Calculated properties

Sr5Sb3O (I4/mcm)
functional: r2SCAN+rVV10
field gradient Vzz (O): -0.57 ×10²¹ V/m²
field gradient's asymmetry (O): 0.01
quadrupole coupling size (O): 0.351 MHz
highest NQR line (O): 0.105 MHz

cesium thallium iodide CsTlI₄ (P2₁/c)
functional: r2SCAN+rVV10
energy above hull: 24 meV/atom
cohesive energy: 2.34 eV/atom
density: 5.09 g/cm³
formation energy with spin-orbit coupling: -0.848 eV/atom

C₁₄H₁₆CdCl₄N₂ (P2₁/c)
functional: r2SCAN+rVV10
mean electron mass: 5.20 m_e

SrRhGe2 (Cmcm)
functional: r2SCAN
colour CIELAB (L*): 75
colour CIELAB (a*): 3
colour CIELAB (b*): 10
colour CIELAB (C*): 10

HfTiN (Pmn21)
functional: r2SCAN
mean interband ε2 from 800 to 2500 nm: 25

NbWCrMn intermetallic (F4̄3m)
functional: r2SCAN
unscreened plasma energy of free electrons: 3.78 eV
lowest plasmon: 11.30 eV
plasmonic quality −ε1/ε2 at 633 nm: 0.02
sunlight absorbed by an opaque piece: 36 %
daylight through a 10 nm film: 11 %
mean interband ε2 from 800 to 2500 nm: 48

lithium technetium hydride Li₃TcH₆ (Pnnm)
functional: r2SCAN
permittivity at 633 nm (ε1): 3.4
permittivity at 633 nm (ε2): 2.1

Mn₂SiF₈ (C2/m)
functional: r2SCAN+U
electron density of states mass: 0.54 m_e
effective density of conduction states at 300 K: 1e+19 per cm³
distance to the next conduction band of its spin: 0.83 eV
hole mass: 13 m_e
hole density of states mass: 19 m_e
effective density of valence states at 300 K: 2.1e+21 per cm³

C₄H₂₀MnN₂O₁₀S₂ (P1̄)
functional: r2SCAN+U+rVV10
mean electron mass: 1.80 m_e

Sb2Br9 (P-3m1)
functional: r2SCAN+rVV10
permittivity at 633 nm (ε1): 2.3
permittivity at 633 nm (ε2): 2.2

dysprosium manganese copper phosphide Dy₂Mn₃Cu₉P₇ (P6̄)
functional: r2SCAN
net moment without 4f moments: 0.00 μB per formula unit

TaNbGaC (P63mc)
functional: r2SCAN
unscreened plasma energy of free electrons: 4.76 eV
least unscreened plasma energy over polarisations: 2.93 eV
lowest plasmon: 21.08 eV
sunlight absorbed by an opaque piece: 47 %
daylight through a 10 nm film: 25 %
width of hyperbolic range: 0.00 eV